Computed values

| Compound | Symmetry | Case | Method | Remark | Result |
|---|---|---|---|---|---|
| Fe2Co5Ni3 | P3m1 | - | HSEsol | - | mean density of states in a window of roughly ±0.4 eV centred on EF 0.393 states/eV per atom; near-EF spin polarization -48.99 %; largest local magnetic moment (spin contribution) 3.036 μB |
| BiAlO3 | Pcca | (001) surface, 19.6 Å film | r²SCAN+D4 | - | surface energy γ 1.86 J/m^2 |
| Sn4Ge9Si3 | P1 | neutral Si vacancy (next to 3 Ge and 1 Sn), 32-atom cell, from the pure elements | r2SCAN | doubtful | ΔEf 1.47 eV |
| LaCoGa6 | P4/mmm | Al substituting for Ga (next to 2 Co and 3 Ga), 1 in 24 | r2SCAN | - | mean density of states in a window of roughly ±0.4 eV centred on EF 0.391 states/eV per atom |
| (100) LaPdMnGe2 surface | I-4m2 | 4.2 Å film | HSE06 | - | net magnetic moment μ 0.84 μB per atom |
| MnTeMoO6 | - | nitrogen replacing oxygen (N_O) (3-fold site) in a sheet, 1 in 24 | PBEsol | not the ground state; doubtful | VBM depth below vacuum 5.68 eV |
| Na2YAgI6 | R3 | - | PBEsol | - | calculated largest gap near EF 2.944 eV; calculated gap between the highest occupied and lowest unoccupied levels 2.944 eV |
| Zn3Cd3SnGe5As12 | P1 | - | r2SCAN | - | ZnCdGe2As4–ZnCdSn2As4 mixing energy (P1 endmembers as reference) 2.808 meV/atom |
| (110) HfZr2TiN4 surface | P4mm | 4.5 Å film | r²SCAN+SOC | - | mean density of states in a window of roughly ±0.2 eV centred on EF 0.487 states/eV per atom |
| Sb2STe2 | P2/m | sheet, 1 layer | r²SCAN+D3(BJ) | doubtful: differences from other cells or methods may come from unequal k-meshes, smearings or other settings | energy of cleavage 0.31 J/m^2 |
| (110) Mg3ZnAl surface | C2/m | 12.5 Å film | HSE06 | - | mean density of states in a window of roughly ±0.2 eV centred on EF 0.370 states/eV per atom |
| CaCuSn | P-62m | - | optB88-vdW | doubtful: it includes the strain energy of another functional's geometry | E_form -0.42 eV/atom |